* Tb2MgNi9Ga3B3 in R-3m, interstitial C: r²SCAN (remark: 4f moments left out) change in total magnetic moment of the cell on adding one C atom 0.00 μ_B
* TbNi3B2 in P6/mmm, interstitial C: r²SCAN (remark: 4f moments left out) change in total magnetic moment of the cell on adding one C atom 0.00 μ_B
* cubic ZrNi4Cd intermetallic in F-43m, interstitial carbon atom (C(i)): BEEF-vdW change in total magnetic moment of the cell on adding one C atom 0.00 μ_B
* Tb2MgNi9Zn3B3 in R-3m, interstitial C: r²SCAN (remark: 4f moments left out) change in total magnetic moment of the cell on adding one C atom 0.00 μ_B